Crystal	Space group	Case	Method	Maximum atom-resolved spin moment [μB]
Cr2OSI2	Pmm2, No. 25	under 3 GPa pressure	B3LYP	3.058
FeCoF4	Cmmm, No. 65	under uniaxial strain of -2.4% in the [010] direction	revPBE	3.592